Computed values

| formula | symmetry | functional | volume [Å³/atom] |
|---|---|---|---|
| Co₆Ge₂Si | P6̄2m, No. 189 | PET-OMat-S (machine-learned potential) | 11.5 |